[DFT (PBE)] Cr3MnGaAl [P4mm, #99]: density of states within about 0.2 eV of the Fermi level = 0.722 states/eV per atom
[rigid-ion Morse (force field)] Ba2LiScO4 [P4/mmm, #123], +1% biaxial strain parallel to (001): energy relative to the unstrained cell = 1.573 meV/atom, mean in-plane stress, positive in tension = 1.366 GPa
[MACE-MPA-0 (machine-learned potential)] TaGeSi [P3_212, #153], +1% biaxial strain parallel to (11-20): energy relative to the unstrained cell = 4.304 meV/atom, mean in-plane stress, positive in tension = 4.414 GPa
[DFT (PBE)] CoTiSn [P63/mmc]: computed band gap = 0.0 eV
[MACE-MPA-0 (machine-learned potential)] PdCoGe2 [Pmm2, #25]: energy of formation = -0.2 eV per atom
[WC] Zn5SSe4 [I-4m2, #119]: energy of formation = -0.6 eV per atom
[r2SCAN meta-GGA] SiGe [Cm]: lattice constant a = 13.01 Å, lattice constant b = 3.924 Å, lattice constant c = 5.550 Å, density = 3.914 g/cm³, mean distance to the nearest neighbour = 2.381 Å, β of the conventional cell = 115.2 °
[PBE0@PBE] chalcopyrite ZnSiAs2 [I-42d], -1% biaxial strain in the (001) plane: computed smallest direct gap = 2.528 eV [experimental value: unstrained ZnSiAs2 (I-42d): smallest direct gap = 2.13 eV (300 K, A transition, electroreflectance)]
[MACE-MPA-0 (machine-learned potential)] Ti4CN3 [Pmmm, #47], at a pressure of 12 GPa: volume = 9 Å³ per atom
[optB86b-vdW] Mg2Zn3O5 [I-4m2], at 12 GPa: computed smallest direct gap = 1.768 eV [experimental value: Zn0.6Mg0.4O (alloy, wurtzite, P63mc): optical gap = 4.35 eV (film, 298 K, approximate, excitonic absorption edge, barrier layers, optical transmittance)]
[DFT (PBEsol)] L21 Ru2FeSn, -2.4% biaxial strain parallel to (001): net moment = 1.0 μB per atom [experimental value: unstrained Ru2FeSn (Heusler, Fm-3m): saturation moment per atom = 0.825 μB (77 K, in a field of 7 kOe)]
[DFT (PBE)] zeta-Fe2N-type W2C, -2.4% biaxial strain parallel to (001): volume = 12 Å³ per atom